Computed values

formula & symmetry & system & method & result \\
\hline
ordered Hf1.5Ti0.5Fe & Amm2, no. 38 & - & PBEsol+SOC & magnetization M 0.12 μ_B/atom \\
Ni7Sn & P-6m2, no. 187 & - & PBEsol & volumetric mass density 9.592 g/cc; average nearest-neighbour interatomic distance 2.474 Å; cell length a 5.072 Å; cell parameter along the c axis 4.115 Å; ⟨d_NN⟩ (Sn site, 12-fold coordination) 2.553 Å \\
beta-CuCNS & R3m & +1.6% uniaxial strain along [11-20], other dimensions held & WC & electron effective mass m* 0.51 m_0 \\
Br2ISn & C2/m, no. 12 & (001)-plane biaxial strain: -3%, cell clamped out of plane & r2SCANh & computed E_g (direct) 3.106 eV \\